Simulation summary

Au at an interstitial site (Au_i) in rock-salt PbSe was studied in DD-RSH-CAM + a hydrogenic model with r2SCAN's band mass (remark: a lower state may be missing; spin-orbit coupling matters here, and is left out; less sure for a partly filled d or f shell; this method missed its lab check), where its E(+/0) - E_VBM equals 0.54 eV and its E_CBM - E(+/0) equals 0.00 eV.
In on Ti's site in cubic SrTiO3 in Pm-3m was studied in r2SCAN with HSE06 band edges (remark: the host's gap is unsure; the carriers probably lie mostly on the host's atoms; set by a bond between the host's own atoms, which hardly bind the guest; this method missed its lab check), where its E(+/−) - E_VBM equals 0.40 eV and its E_CBM - E(+/−) equals 2.94 eV.
Within r2SCAN+rVV10 on r2SCAN geometries, an extra Y atom in organosilicate glass (SiCOH) with CH2 as a quarter of its bridges (mean over cells' lowest sites) (remark: not checked against measurements; the glass is a bond-switching model) is found to have an E(3+/+) - E_VBM of 1.24 eV and an E(+/0) - E_VBM of 4.14 eV.
Within DD-r2SCAN, Ru at an interstitial site (Ru_i) in 4H-SiC (N↑ − N↓ equivalent to 1 μB at q = -1 and 0 μB at q = -2) is found to have an E(−/2−) - E_VBM of 2.63 eV and an E_CBM - E(−/2−) of 0.87 eV.
Pt at an interstitial site (Pt_i) in diamond cubic Si (N↑ − N↓ equivalent to 1 μB at q = +1 and 0 μB at q = 0) was studied in DFT-HSE06, where its E(+/0) - E_VBM equals 0.03 eV and its E_CBM - E(+/0) equals 1.11 eV.
Within DD-RSH-CAM, Er incorporated on the Be sublattice (Er_Be) in wurtzite BeO in P63mc, no. 186 (remark: the host's gap may be too wide; this method missed its lab check; 4f levels left out) is found to have an E(0/−) - E_VBM of 9.63 eV and an E_CBM - E(0/−) of 2.04 eV.
Hg incorporated on the Al sublattice (Hg_Al) in alpha-Al2O3 (N↑ − N↓ equivalent to 0 μB at q = -1 and 1 μB at q = -2) was studied in HISS (remark: this method missed its lab check), where its E(−/2−) - E_VBM equals 8.20 eV and its E_CBM - E(−/2−) equals 1.25 eV.
Pd incorporated on the Al sublattice (Pd_Al) in luzonite Ga0.75Al0.25As (chemically ordered alloy) was studied in r2SCAN with HSE06 band edges (remark: less sure for a partly filled d or f shell; a charge may not be stable), where its E(2+/+) - E_VBM equals 0.02 eV and its E_CBM - E(2+/+) equals 1.65 eV.
Within r2SCAN+rVV10 on r2SCAN geometries, an extra Ag atom in amorphous Al3O3N (mean over cells' lowest sites) (remark: not checked against measurements; a learned potential made the glass) is found to have an E(+/−) - E_VBM of 2.80 eV.
La incorporated on the Hf sublattice complexed with Ta incorporated on the Hf sublattice (La_Hf–Ta_Hf) in polar orthorhombic HfO2 in Pca21, no. 29 (most stable configuration of each charge state) was studied in DFT-r2SCAN (remark: its two charges lie on unlike sites or axes; not checked against measurements), where its E(0/−) - E_VBM equals 4.05 eV, its pressure coefficient of the (0/-1) charge transition level with respect to the valence band edge equals 13 meV/GPa and its pressure derivative of the (0/-1) level depth below the conduction-band minimum equals -2 meV/GPa.
W at an interstitial site (W_i) in ordered In0.25Al0.75As in P-43m, no. 215 (chemically ordered alloy) was studied in G0W0 from r2SCAN + r2SCAN relaxation energies (remark: a lower state may be missing; spin-orbit coupling matters here, and is left out; less sure for a partly filled d or f shell; not converged with the cell's size; not checked against measurements), where its E(+/0) - E_VBM equals 1.18 eV.
Cr at an interstitial site (Cr_i) in alpha-MoTe2 was studied in r2SCAN+rVV10 with HSE06 band edges (remark: a lower state may be missing; less sure for a partly filled d or f shell), where its E(2+/+) - E_VBM equals 0.38 eV, its E_CBM - E(2+/+) equals 0.81 eV, its E(+/−) - E_VBM equals 0.77 eV and its E_CBM - E(+/−) equals 0.42 eV.
Within DD-RSH-CAM, Sr incorporated on the Zn sublattice (Sr_Zn) in ordered Mg0.5Zn0.5Se in P-4m2, no. 115 (chemically ordered alloy) is found to have an E(2+/0) - E_VBM of 0.35 eV and an E_CBM - E(2+/0) of 3.41 eV.
Within DFT-r2SCAN, Ga on Si's site next to Zr on Si's site in α-quartz SiO2 in P3221 (net spin 1 μB at charge 0 and 0 μB at charge -1) (remark: the pair isn't bound at some charges; this method missed its lab check) is found to have an E(0/−) - E_VBM of 0.96 eV and an E_CBM - E(0/−) of 5.65 eV.
Nb incorporated on the Ge sublattice (Nb_Ge) in rutile GeO2 in P42/mnm, no. 136 (N↑ − N↓ equivalent to 0 μB at q = +1 and 1 μB at q = 0) was studied in HISS (remark: this method missed its lab check), where its E(+/0) - E_VBM equals 3.34 eV and its E_CBM - E(+/0) equals 1.70 eV.
As_W in free-standing monolayer 2H-WS2 was studied in rev-vdW-DF2 (remark: such values missed their lab check), where its E(−/2−) - E_VBM equals 2.38 eV, its E_CBM - E(−/2−) equals -0.51 eV and its defect level ε(-1/-2) with respect to the vacuum level equals -3.55 eV.
F incorporated on the N sublattice complexed with Mg incorporated on the Ga sublattice (F_N–Mg_Ga) in wurtzite GaN (most stable configuration of each charge state) was studied in DFT-r2SCAN (remark: one charge would lose its carrier to a band; not checked against measurements), where its E(+/−) - E_VBM equals 2.46 eV, its pressure coefficient of the (+1/-1) charge transition level with respect to the valence band edge equals -1 meV/GPa and its pressure derivative of the (+1/-1) level depth below the conduction-band minimum equals 36 meV/GPa.
W incorporated on the Hf sublattice complexed with H at an interstitial site (W_Hf–H_i) in ordered Hf0.5Zr0.5O2 in Pc, no. 7 (N↑ − N↓ equivalent to 1 μB at q = 0 and 2 μB at q = -1, higher-lying local minimum at q = -1) was studied in HISS (remark: this method missed its lab check), where its E(0/−) - E_VBM equals 4.84 eV and its E_CBM - E(0/−) equals 1.66 eV.
Within HSE06 + a hydrogenic model with r2SCAN's band mass, K at an interstitial site (K_i) in Al2MgO4 spinel in Fd-3m, no. 227 (remark: a lower state may be missing; the host's gap may be too narrow; this method missed its lab check) is found to have an E(+/0) - E_VBM of 7.10 eV and an E_CBM - E(+/0) of 0.08 eV.
Within DD-r2SCAN, Ga incorporated on the Mg sublattice complexed with Ga incorporated on the Mg sublattice (Ga_Mg–Ga_Mg) in rock-salt MgO (most stable configuration of each charge state) (remark: the pair may not be bound; not checked against measurements) is found to have an E(2+/0) - E_VBM of 6.82 eV, a pressure coefficient of the (+2/0) charge transition level with respect to the valence band edge of 38 meV/GPa and a pressure derivative of the (+2/0) level depth below the conduction-band minimum of 26 meV/GPa.
Within G0W0 from r2SCAN + r2SCAN relaxation energies, Ni at an interstitial site (Ni_i) in rhombohedral perovskite AlLaO3 (remark: not converged with the cell's size; a lower state may be missing; less sure for a partly filled d or f shell; r2SCAN misplaces the host's 4f levels; the carriers may be the host's own; a charge may not be stable; the host's gap may be too narrow; not checked against measurements) is found to have an E(3+/2+) - E_VBM of 0.02 eV.
Within DD-RSH-CAM, Au incorporated on the La sublattice (Au_La) in A-type La2O3 (remark: spin-orbit coupling matters here, and is left out; less sure for a partly filled d or f shell; r2SCAN misplaces the host's 4f levels; the carriers may be the host's own; a charge may not be stable; the host's gap may be too wide) is found to have an E(4+/3+) - E_VBM of 0.36 eV, an E_CBM - E(4+/3+) of 5.87 eV, an E(3+/2+) - E_VBM of 1.64 eV, an E_CBM - E(3+/2+) of 4.59 eV, an E(2+/0) - E_VBM of 2.03 eV and an E_CBM - E(2+/0) of 4.20 eV.
Pb interstitial in hydrogenated amorphous silicon nitride (a-SiN:H, 20 at.% H) (most stable site in each amorphous cell, cell-averaged) was studied in r2SCAN+rVV10 on r2SCAN geometries (remark: not checked against measurements; the glass is a bond-switching model; the guest binds to a flaw of the glass in some cells; inside a band), where its E(4+/2+) - E_VBM equals -0.35 eV.
Within DFT-r2SCAN, N incorporated on the O sublattice (N_O) in rutile SnO2 in P42/mnm, no. 136 (N↑ − N↓ equivalent to 1 μB at q = +4 and 2 μB at q = +3, higher-lying local minimum at q = +3) (remark: it has rearranged away from the named sites; the same atoms are lower as another defect; one charge is never the lowest (negative U); this method missed its lab check) is found to have an E(4+/3+) - E_VBM of 1.27 eV and an E_CBM - E(4+/3+) of 0.51 eV.
Pt incorporated on the Mg sublattice (Pt_Mg) in ordered Mg0.75Cd0.25Te in P-43m, no. 215 (chemically ordered alloy) was studied in G0W0 from r2SCAN + r2SCAN+rVV10 relaxation energies (remark: spin-orbit coupling matters here, and is left out; less sure for a partly filled d or f shell; a charge may not be stable; the host's gap may be too narrow; not converged with the cell's size; not checked against measurements), where its E(2+/+) - E_VBM equals 0.21 eV and its E(−/2−) - E_VBM equals 2.93 eV.
Cl at an interstitial site (Cl_i) in ordered ZnSe0.25S0.75 in P-43m, no. 215 (chemically ordered alloy) was studied in r2SCAN with HSE06 band edges (remark: a lower state may be missing; the guest may have taken a host atom's site; the host's gap may be too narrow), where its E(+/−) - E_VBM equals 1.53 eV and its E_CBM - E(+/−) equals 1.51 eV.
Within r2SCAN+rVV10+SOC, Hf on W's site beside O on Se's site in free-standing monolayer 2H-WSe2 (remark: such values missed their lab check) is found to have an E(0/−) - E_VBM of 0.38 eV, an E_CBM - E(0/−) of 1.03 eV, a defect level ε(0/-1) with respect to the vacuum level of -4.71 eV, an E(−/2−) - E_VBM of 1.33 eV, an E_CBM - E(−/2−) of 0.08 eV and a defect level ε(-1/-2) with respect to the vacuum level of -3.76 eV.
Within r2SCAN with HSE06 band edges + a polaron self-interaction correction, K incorporated on the Hf sublattice (K_Hf) in zircon-type HfSiO4 (remark: the host's gap may be too narrow; the carriers probably lie mostly on the host's atoms) is found to have an E(2−/3−) - E_VBM of 1.95 eV and an E_CBM - E(2−/3−) of 5.30 eV.
A N-on-B antisite (N_B) in BN in F-43m, no. 216 (N↑ − N↓ equivalent to 0 μB at q = 0 and 1 μB at q = -1) was studied in DFT-r2SCAN (remark: this method missed its lab check), where its E(0/−) - E_VBM equals 3.97 eV and its E_CBM - E(0/−) equals 1.03 eV.
Within DD-PBE0 on r2SCAN geometries, an added Co atom in a-LaAlO3 (most stable site in each amorphous cell, cell-averaged) (remark: not checked against measurements; a learned potential made the glass; an electronic state is unsure) is found to have an E(0/−) - E_VBM of 5.64 eV.
Within DFT-HSE06, Ba incorporated on the Sb sublattice (Ba_Sb) in stibnite Sb2S3 in Pnma, no. 62 (4c site, 6-fold coordinated by sulfur, average site–S distance 2.84 Å) (remark: not checked against measurements) is found to have an E(+/−) - E_VBM of 0.49 eV and an E_CBM - E(+/−) of 1.35 eV.
Within r2SCAN with HSE06 band edges, interstitial W in Ga3AlP4 in P-43m (an ordered alloy) (remark: a lower state may be missing; spin-orbit coupling matters here, and is left out; less sure for a partly filled d or f shell) is found to have an E(2+/+) - E_VBM of 0.55 eV, an E_CBM - E(2+/+) of 1.74 eV, an E(+/0) - E_VBM of 1.11 eV and an E_CBM - E(+/0) of 1.18 eV.